First-principles data

Q: What does r2SCAN shifted to the HSE06 gap give for B2Ba2CuO6 (C2/m, #12)?
A: The long-wavelength refractive index is 1.80, the ion-clamped dielectric constant is 3.23, the refractive index at a wavelength of 589 nm is 1.84, the long-wavelength Δn is 0.183, the double refraction for 589 nm light is 0.242 and the Abbe no. is 24.

Q: What does r²SCAN give for As2CaLaPt2 (P-3m1, #164)?
A: The enthalpy of formation is -1.31 eV/atom.

Task: estimate the r2SCAN+rVV10 result for Cl2Na5S4Ta (Amm2, #38).
Answer: E above hull 41 meV/atom, crystal binding energy relative to isolated atoms 3.98 eV/atom, mass density 2.76 g cm⁻³ and formation enthalpy with spin-orbit coupling -1.567 eV/atom

Q: What does r2SCAN shifted to the HSE06 gap give for Cs3LiO7P2 (C2221, #20)?
A: The long-wavelength refractive index is 1.61, the ion-clamped dielectric constant is 2.60, the refractive index at a wavelength of 589 nm is 1.62, the long-wavelength Δn is 0.010, the double refraction for 589 nm light is 0.010 and the Abbe no. is 70.

Q: What does r²SCAN give for Rh4Sn4Sr3 (I-43m, #217)?
A: The second-order elastic constant C11 is 127 GPa, the second-order elastic constant C12 is 65.9 GPa and the second-order elastic constant C44 is 33.5 GPa.

Q: What does r²SCAN give for Al12Au7La2 (P-3, #147)?
A: The product of resistivity and electron mean free path along the least favourable axis is 24.2 ×10⁻¹⁶ Ω m².

Q: What does r²SCAN give for LiPt4Si3Sr2 (P-4m2, #115)?
A: The bare plasma frequency ωpl is 4.23 eV, the vF,rms is 5.05 ×10⁵ m/s, the interconnect figure of merit ρλ is 14.8 ×10⁻¹⁶ Ω m², the ħω_p,min is 3.26 eV, the ħω_p (max) is 4.64 eV and the resistivity–mean free path product along the best axis is 12.1 ×10⁻¹⁶ Ω m².

Q: What does r²SCAN give for CeRu2Si2 (I4/mmm, #139)?
A: The reflectivity (450 nm) is 45 %, the reflectivity (550 nm) is 52 %, the reflectivity (633 nm) is 48 % and the reflectivity (650 nm) is 48 %.

Task: estimate the r2SCAN with spin–orbit coupling result for Na2P3 (Fmmm, #69).
Answer: valence-band spin splitting Δv 0.00 meV, linear spin-splitting coefficient for holes 0.00 eV Å, conduction band spin-splitting energy 0.00 meV and conduction band spin splitting parameter αc 0.00 eV Å

Q: What does r²SCAN give for Pd3RhSn4 (Pm, #6)?
A: The volume per atom is 19.1 Å^3/atom.

Task: estimate the r²SCAN result for LaO4Y (Cm, #8).
Answer: modulus of rigidity 57.4 GPa, Young's modulus 152 GPa, Poisson ratio 0.32, mass density 5.71 g cm⁻³, bulk modulus −V(∂P/∂V) 140 GPa and universal anisotropy 0.61

Q: What does r2SCAN+U give for NiRhBO5 (P-1)?
A: The number of electrons in occupied 2p states per O atom is 4.9 and the normalized first moment of the occupied O 2p projected density of states about EF is -3.95 eV.